NiCu6, (001) film, about 8 Å thick ({311} on the underlying cubic axes), with Ag for the outermost Cu / GGA-PBEsol / average nearest-neighbor distance 2.494 angstrom / separation of the outermost nuclei along the surface normal 6.900 angstrom / shortest interatomic distance between a substituted site and the remainder of the film 2.595 angstrom
tetragonal AgGaS2, (110) surface plane, 10.0 Å film / r²SCAN+D4 / electron affinity (EA) 4.07 eV
L12 Fe3Ni [Pm-3m, #221], (111) surface plane, 6.0 Å film / PET-OMat-S (machine-learned potential) / surface energy σ 2.14 J/m^2
ordered GaTe0.5Se0.5 [P3m1, #156], Te-site As (As_{Te}) (site 2 of 2), 1 in 8 / PBE+D3(BJ) (remark: doubtful) / total magnetization of the cell 0.187 μB / highest spin moment of any atom 0.023 μB
SiGe [P3m1], (11-20) surface, 6.0 Å film, hydrogen-capped / r²SCAN / surface formation energy with respect to the bulk and H2 molecules 0.215 J/m^2
MgGa2GeN4 [I-4], Sc substituting for Ga (site 2 of 2), 1 in 10 / GGA-PBEsol / substitution energy -1.75 eV
TaSnS3Se [Pm, #6] / LDA+SOC / D(E) averaged from about 0.2 eV below to about 0.2 eV above EF 0.399 states/eV per atom
SiGe2N4 [P21/m, #11], neutral Ge vacancy (V_{Ge}) (site 1 of 2), 28-atom cell / GGA-PBEsol (remark: doubtful) / total magnetization of the cell 3.998 μB
WMoSe3Te [Pmn21, #31], 2D form, 1 layer / PBE+D3(BJ) / cleavage energy Ecl 0.58 J/m^2
Nb4SiTe4 [Pbam, #55], 2D form, 1 layer / PBE+D3(BJ) / cleavage energy Ecl 0.50 J/m^2
ordered Ba0.2Ca0.8 [I4/m, #87] / GGA-PBE (remark: doubtful: the average over energy may be far from the value at the Fermi level itself, and can even change the other way) / D(E) averaged from about 0.4 eV below to about 0.4 eV above EF 1.343 states/eV per atom
ordered Cd0.5Hg0.5Te [P-4m2, #115] / Stillinger-Weber (force field) / Voigt–Reuss–Hill shear modulus 17.07 GPa / E_Hill 45.15 GPa / HgTe–CdTe mixing energy (F-43m endmembers as reference) 0.02 meV atom⁻¹ / Hill-averaged Poisson ratio 0.323 / longitudinal sound velocity vl (polycrystalline) 3.059 km s⁻¹ / transverse elastic wave velocity in the polycrystal 1.565 km s⁻¹
Fe2CuNi [P4/mmm] / LDA / net magnetic moment μ 1.54 μB/atom
CoNi3Al4 [P4/mmm], Au substituting for Co, 1 in 4 / GGA-PBEsol / D(E) averaged from about 0.4 eV below to about 0.4 eV above EF 0.462 states/eV per atom / electron spin polarization in an energy window around EF -1.27 % / highest spin moment of any atom 0.453 μB
VF4, 2D form / LDA / cell parameter a 4.765 angstrom / lattice parameter b 5.226 angstrom / separation of the outermost nuclei along the surface normal 3.121 angstrom
ZrSi2 [Cmcm], neutral Si vacancy (next to 2 Si and 6 Zr), 30-atom cell, Si-rich / PET-MAD-S 1.6 (machine-learned potential) / defect formation enthalpy ΔHf 0.90 eV